Q: What does rev-vdW-DF2 give for an ordered monolayer of the phosphonic acid C6H6F9O3P (R-PO(OH)2 → RPO3H* + ½ H2, R = 1H,1H,2H,2H-perfluorohexyl) on bare Al(111) (2.9 molecules per nm², 1 per cell)?
A: The number of gauche dihedrals in the tail chains is 0 per cell, the mean number of surface anchoring bonds is 2 per molecule and the average length of the bonds between the molecule's oxygen and surface aluminum is 1.93 Å.

Task: estimate the HSE result for Ga on Al's site next to Ga on Al's site in alpha-Al2O3 (R-3c) (charge -1, spin 1/2, about C1 symmetry, nucleus: O with 2 Al at 1.80 to 1.89 Å and 1 Ga at 1.86 Å, 2.29 Å from the atom with the most spin) (remark: this charge is never the stable one).
Answer: ¹⁷O Fermi contact term -72.0 MHz, A_dip(¹⁷O) (A∥ = A_iso + 2A_dip) -6.14 MHz, ¹⁷O nuclear quadrupole coupling e²Qq/h -3.25 MHz, electric field gradient asymmetry parameter 0.89, net spin within the atom's Voronoi cell 0.046 electrons and integrated s spin density inside the atomic PAW sphere 0.008 electrons

Q: What does HSE06-D3(BJ)//r2SCAN+rVV10 give for the reaction Hf(acnac)* + 3 F* → Hf vacancy + HfF3(acnac)(g) (acnac = 4-iminopent-2-en-2-olate) at a top Hf atom (originally bonded to 6 F; already out on the surface, 6.3 Å from its lattice site) on fluorinated (-111) surface of monoclinic HfO2 with 18.3 F atoms per nm² (for a reconstructed variant of the surface, lateral cell area 1.31 nm²) (remark: not checked against measurements; the surface has many rebuilt forms, and lower ones may exist; the surface is metastable, as it has a lower form)?
A: The energy to desorb the etch product is 3.01 eV.

Task: estimate the result of a mean-field microkinetic model on rev-vdW-DF2 (worse than guessing on published processes) for a thermal (non-plasma) ALD process for TiSi2 on Si-terminated C49-TiSi2(021), in the axis setting a < c < b, with sequential Ti(CH3)Cl3, SiH4 and H2 exposures (doses: 10 Pa for 2 s then 100 Pa for 10 s then 100 Pa for 10 s, with 5 s purges) (remark: this model missed its lab check; the model has no sink for the precursor's carbon, so any that stays limits growth; no growth of TiSi2, with solid SiC favoured; that may be false, as this functional puts deposition too far uphill).
Answer: net number of Si atoms deposited per unit area per cycle at 100 °C 0.00 atoms/nm², net number of Ti atoms deposited per unit area per cycle at 100 °C 0.00 atoms/nm², net number of Si atoms deposited per unit area per cycle at 200 °C 0.00 atoms/nm², net number of Ti atoms deposited per unit area per cycle at 200 °C 0.00 atoms/nm², net number of Si atoms deposited per unit area per cycle at 300 °C 0.00 atoms/nm² and net number of Ti atoms deposited per unit area per cycle at 300 °C 0.00 atoms/nm²

Task: estimate the rev-vdW-DF2 result for iodine transfer from adsorbed SiH3I to the Si-terminated HfSi(210) surface (b < c < a setting) to form adsorbed SiH3 (remark: not checked against measurements).
Answer: ΔE_rxn (species adsorbed separately) -0.20 eV

Task: estimate the rev-vdW-DF2 result for the band of the symmetric C-H stretch of CH3 bonded to Ru (one mode per cell) at the reacting site after the step InMe3 → InMe2* + Me* on Ru(0001), with a quarter layer of O in hcp hollows (2×2) (1.0 nm² cell) (remark: the product may have lower forms).
Answer: mean length of the bonds involved in the stretch 1.107 Å

Task: estimate the r²SCAN result for Mn substituting for Ti at the coincidence interface of C54 TiSi2(001) with Ti-terminated TiN(111) (one solute atom per 1.38 nm², matched at 7:19 surface cells, rotated by 4.2°, TiN strained by -3.1% and -3.6%, with a the shortest axis and c the longest) (remark: not checked against measurements; an idealized interface, with no sites tried inside the TiN; the host has moments that may be an artifact; the interface was relaxed in a higher electronic state).
Answer: impurity segregation energy at the most favourable site with respect to a substitutional lattice site in bulk TiSi2 (negative = exothermic) -0.98 eV

Task: estimate the r2SCAN with HSE06 band edges result for Pt(Al) in YAl3N4 (Cm) (ordered alloy, 2a site coordinated by 4 N at an average distance of 1.95 Å, under the growth conditions most favorable for this defect, Δμ_Pt = -0.45 eV and Δμ_Al = -2.23 eV relative to the elemental phases) (remark: the host itself is unstable; the chemical potentials are unsure; not checked against measurements).
Answer: defect formation energy with E_F halfway between the VBM and CBM 4.26 eV